Simulation summary

Crystal; Symmetry; Case; Theory; Remark; Result
BAlSb2; R3m; Zn substituting for B, 1 in 7; PBE; -; "a-axis length 4.064 Å; unit cell dimension c 20.66 Å; mean dopant-site bond length (CN = 4) 2.656 Å; volume change per atom 1.985 %"
In4P3As; Cm; (010) surface plane, 4.2 Å film; r2SCAN; -; theoretical lowest direct bandgap 2.247 eV
ZrSnS3Se; P3m1; neutral Se monovacancy, 24-atom cell, from the pure elements; PBE+D3(BJ); -; E_f 1.47 eV
α-cristobalite GeO2; P41212; Al substituting for Ge, 1 in 8; SevenNet-l3i5 (machine-learned potential); -; ΔE_sub -1.46 eV
Fe5Co2Ni3; P2/m; (110) surface plane, 4.3 Å film; PBEsol; -; surface energy per unit area 2.61 J/m2
fluorite-type CoSi2; Fm-3m; (110) surface, 5.6 Å film; LDA; doubtful: it includes the strain energy of another functional's geometry; surface energy per unit area 2.07 J/m2
In5N2As3; R3m; (11-20) surface plane, 4.0 Å film; PBEsol; -; IP 5.27 eV
MAX-phase Ti2AlN; -; neutral Ti monovacancy, 32-atom cell, from the pure elements; LDA; doubtful: it includes the strain energy of another functional's geometry; E_f 4.08 eV
Bi5SbSeTe8; Cm; 2D form, 2 layers; PBE+D3; -; theoretical band gap 0.55 eV
Be3Zn3S4Se2; Cm; (010) surface plane, 5.6 Å film; PBEsol; -; IP 6.27 eV
RbAlHf2S4O2; Cmmm; -; SevenNet-l3i5+D3(BJ) (machine-learned potential); doubtful: the cell and its end members may not have kept one structure; ΔE_mix vs. P4/mmm RbAlHf2O6 and P4/mmm RbAlHf2S6 18.23 meV per atom
InGa2N3; Cmc21; (100) surface plane, 9.9 Å film; HSE06@PBE; -; electron affinity (EA) 4.52 eV